According to r2SCAN+rVV10, the band of the symmetric B-H stretch of BH2 bonded to Ge and Si (one mode per cell) at the reacting site after the step B2H6(g) → BH3* + BH3(g) (at the two atoms of one dimer (bare Si and bare Ge)) on otherwise hydrogen-saturated 2×1 silicon (001) surface (lateral cell size 2.4 nm²) (remark: not checked against measurements; this method's intensities are noisy on Si and Ge, and weak ones by twofold or more; the product may have lower forms) has an out-of-plane IR intensity per cell of 23 km/mol.